First-principles data

formula & space group & case & method & ionization potential (IP) [eV] \\
\hline
tetragonal KNa$_{2}$VO$_{4}$ (100) surface & I-42m, #121 & 11.5 Å thin film & vdW-DF-cx & 5.8 \\